DFT results

At the DFT (r2SCAN) level, the (100) facet of Ir5Y6 in Immm shows a WF of 3.38 eV. According to hybrid DFT (HSE06), Ta12Ag3NaO32 in P222 has a mean atomic volume of 11.0 Å³ per atom.